DFT-PBEsol run on Sc2PdSi2 (#12) (remark: doubtful: the average over energy may be far from the value at the Fermi level itself, and can even change the other way) finished: near-Fermi-level density of states (DOS, window half-width ≈ 0.2 eV) = 0.711 states/eV per atom
AM05 run on CoNi2Cu2 (#164) finished: near-Fermi-level density of states (DOS, window half-width ≈ 0.2 eV) = 0.979 states/eV per atom, near-E_F spin polarization = -63.60 %, highest spin moment of any atom = 1.643 μB
DFT-PBEsol run on Zn3Al4Ga (#166), [1-100], [11-20] shear strain component = +3.6% finished: near-Fermi-level density of states (DOS, window half-width ≈ 0.2 eV) = 0.344 states/eV per atom, elastic strain energy = 1.021 meV/atom, τ = 0.640 GPa
DFT-PBEsol run on RhCo6Al (#187) finished: near-Fermi-level density of states (DOS, window half-width ≈ 0.2 eV) = 1.190 states/eV per atom, near-E_F spin polarization = -51.87 %, highest spin moment of any atom = 1.550 μB
MS-B86bl run on NdIrAs (#109) finished: near-Fermi-level density of states (DOS, window half-width ≈ 0.2 eV) = 1.924 states/eV per atom, near-E_F spin polarization = 73.23 %, highest spin moment of any atom = 2.947 μB
DFT (LDA) run on NbPt2Co (P4/mmm) finished: near-Fermi-level density of states (DOS, window half-width ≈ 0.2 eV) = 0.424 states/eV per atom, mean carrier speed at the Fermi energy = 2.772 10⁵ m/s
DFT-PBEsol run on Ta5Ir4Pd (P4/mmm) finished: near-Fermi-level density of states (DOS, window half-width ≈ 0.2 eV) = 0.722 states/eV per atom
SCAN+rVV10 run on V3MoAl2C2 (#156) finished: near-Fermi-level density of states (DOS, window half-width ≈ 0.2 eV) = 0.552 states/eV per atom
DFT-PBEsol run on 1T-TaS2 (P-3m1), -2.25% uniaxial strain along [11-20] finished: near-Fermi-level density of states (DOS, window half-width ≈ 0.2 eV) = 0.490 states/eV per atom, mean carrier speed at the Fermi energy = 5.400 10⁵ m/s
DFT (r2SCAN) run on WMo3VC5 (Amm2), +1% uniaxial strain along [001] finished: near-Fermi-level density of states (DOS, window half-width ≈ 0.2 eV) = 0.372 states/eV per atom, elastic strain energy = 1.491 meV/atom, axial stress under uniaxial loading (tensile positive) = 4.975 GPa
DFT (r2SCAN) run on LaLu5IrSe2 (#38), fixed LaLu5IrTe2 cell finished: near-Fermi-level density of states (DOS, window half-width ≈ 0.2 eV) = 0.807 states/eV per atom
DFT-PBEsol run on V4TiC5 (#166), P = 1.5 GPa finished: near-Fermi-level density of states (DOS, window half-width ≈ 0.2 eV) = 0.417 states/eV per atom
DFT-PBEsol run on NbCo3Ge2 (#123) finished: near-Fermi-level density of states (DOS, window half-width ≈ 0.2 eV) = 0.741 states/eV per atom, near-E_F spin polarization = 4.27 %, highest spin moment of any atom = 0.434 μB, E_MAE (easy axis > 0) = -0.004 meV/atom, MAE density (easy axis if positive) = -0.049 MJ/m³, orbital magnetic moment of the most magnetic element = 0.017 μB
DFT-PBEsol run on RuCuAl3 (#107), [110], [001] shear strain component = +6.75% finished: near-Fermi-level density of states (DOS, window half-width ≈ 0.2 eV) = 0.284 states/eV per atom, elastic strain energy = 20.68 meV/atom, τ = 7.373 GPa
HISS run on Mg2HfPb (#123), [100], [001] shear strain component = +6.75% finished: near-Fermi-level density of states (DOS, window half-width ≈ 0.2 eV) = 0.346 states/eV per atom, mean carrier speed at the Fermi energy = 7.163 10⁵ m/s, elastic strain energy = 15.37 meV/atom, τ = 3.308 GPa
DFT (LDA) run on Zr3Ir2PdGaAl2 (Amm2), on the lattice of Ti3Ir2PdGaAl2 finished: near-Fermi-level density of states (DOS, window half-width ≈ 0.2 eV) = 0.465 states/eV per atom
WC run on ordered BaGa0.5Al0.5 (#160) (remark: doubtful) finished: near-Fermi-level density of states (DOS, window half-width ≈ 0.2 eV) = 0.692 states/eV per atom, mean carrier speed at the Fermi energy = 2.449 10⁵ m/s
SOGGA run on HfPt2 (I4/mmm) finished: near-Fermi-level density of states (DOS, window half-width ≈ 0.2 eV) = 0.596 states/eV per atom, mean carrier speed at the Fermi energy = 4.180 10⁵ m/s
DFT-PBEsol run on PtP (#166), -4.5% (0001) biaxial strain finished: near-Fermi-level density of states (DOS, window half-width ≈ 0.2 eV) = 0.473 states/eV per atom, mean carrier speed at the Fermi energy = 6.544 10⁵ m/s, elastic strain energy = 31.94 meV/atom, half-trace of the in-plane stress tensor (compression negative) = -5.344 GPa
vdW-DF3-opt2 run on ordered Sn0.5Ge1.5C3 (#160) finished: near-Fermi-level density of states (DOS, window half-width ≈ 0.2 eV) = 0.166 states/eV per atom
DFT (LDA) run on PuGa2 (P6/mmm), +2.25% biaxial strain in the (11-20) plane, other dimensions held finished: near-Fermi-level density of states (DOS, window half-width ≈ 0.2 eV) = 2.493 states/eV per atom, mean carrier speed at the Fermi energy = 1.220 10⁵ m/s, near-E_F spin polarization = 73.23 %, highest spin moment of any atom = 5.153 μB
MS2 run on CoPtCu3Al3 (P4mm), on the lattice of CoPtNi3Al3 finished: near-Fermi-level density of states (DOS, window half-width ≈ 0.2 eV) = 0.248 states/eV per atom, near-E_F spin polarization = 8.84 %, highest spin moment of any atom = 0.758 μB
DFT (r2SCAN) run on MnCuS2 (#166), fixed MnPdS2 cell (remark: doubtful: it relaxed to a cell whose proportions differ from the given one's by over 8%) finished: near-Fermi-level density of states (DOS, window half-width ≈ 0.2 eV) = 0.364 states/eV per atom, mean carrier speed at the Fermi energy = 2.845 10⁵ m/s, near-E_F spin polarization = 99.30 %, highest spin moment of any atom = 3.861 μB
DFT-PBEsol run on Co3Pd2Si5 (#12) finished: near-Fermi-level density of states (DOS, window half-width ≈ 0.2 eV) = 0.422 states/eV per atom